According to hybrid DFT (HSE06), CdSnPSb [I212121] has a theoretical lowest direct bandgap of 0.332 eV. According to DFT (PBEsol), CdBeSSe [Pmn21] (+2.4% biaxial strain in the (001) plane) (remark: without LO-TO splitting) has a highest optical phonon frequency at Γ of 541 cm⁻¹. According to DFT (r2SCAN), Nb5Pt3 [Cmmm, No. 65] has a heat of formation of -0.5 eV per atom. At the B3PW91 level, SrS2 [C2/c, No. 15] shows a theoretical lowest direct bandgap of 2.958 eV. According to DFT (r2SCAN), Mg2SnGeAs2P2 [C2] has a mean atomic volume of 25 Å³/atom. According to hybrid DFT (HSE06), Ba4MgTe5 [R-3m, No. 166] has a bulk modulus B_0 of 33 GPa. According to r²SCAN+rVV10, CaNi4GeP2 [P4/mmm] has a mean density of states in a window of roughly ±0.2 eV centred on E_F of 0.576 states/eV per atom. According to optB88-vdW, RhNi2Sn [P4/mmm, No. 123] has a net spin moment of 0.1 μB/atom. At the hybrid DFT (HSE06) level, Li2O [P42/mnm, No. 136] (+1.5% uniaxial deformation along [100]) shows a theoretical lowest direct bandgap of 5.195 eV. According to DFT (PBEsol), V2AuC [R3m] has a Debye characteristic temperature from elastic data of 431.6 K. At the rVV10 level, Hf4TiS6Se4 [P3m1, No. 156] (remark: without LO-TO splitting) shows a highest optical phonon frequency at Γ of 316 cm⁻¹. At the DFT (r2SCAN) level, ZrPdCuSn [F-43m, No. 216] shows a wavenumber of the lowest-lying optical phonon at the Brillouin zone centre (negative if imaginary) of 107.4 cm⁻¹.